Q: What does DFT-r2SCAN give for Ni2Zr3S6 in R3?
A: The volume per atom is 18 Å³ per atom.

Q: What does r2SCAN+U give for Mn2AlOsO6 in R3, No. 146?
A: The volume per atom is 11 Å³ per atom.